First-principles data

(100) ScRhPtIn surface (#119), t_film = 12.8 Å | PBEsol | work function Φ: 4.07 eV
TiRhPdGa (#119), neutral Ga-site vacancy (VGa), 32-atom supercell, elemental reference states | HSE06 (remark: doubtful: it includes the strain energy of another functional's geometry) | E_f: 2.69 eV
tetragonal WO3 (#130), Hf dopant on a W site (HfW), site fraction 1/8 | r2SCAN (remark: doubtful: the cell isn't fully relaxed) | total spin moment per cell: 1.779 Bohr magnetons | maximum spin magnetic moment on a single atom: 0.166 Bohr magnetons
Ni3Pt4In (#47) | HSE06 | computed E_gap: 0.00 eV